La₅Ru₂In (I4/mcm) by DFT-r2SCAN -> average QTAIM charge of La 1.04 e, average QTAIM charge of Ru -1.70 e, average QTAIM charge of In -1.79 e
RbMgPuCl₆ (P3̄1c) by r²SCAN+U -> depth of the opposite-spin VBM below the overall VBM 1.90 eV, opposite-spin CBM relative to the overall CBM 1.69 eV
Zr₃BiTe (P2₁/m) by r²SCAN+rVV10 -> avg. Im ε_inter for λ from 800 to 2500 nm 30
BaAs₂Se₄ (Cc) by r²SCAN+rVV10 -> hole effective mass at 7 degrees from the crystallographic a direction 0.89 mₑ, hole eff. mass (b direction) 1.0 mₑ, effective hole mass along a direction tilted 7° from the normal to the a–b plane 1.7 mₑ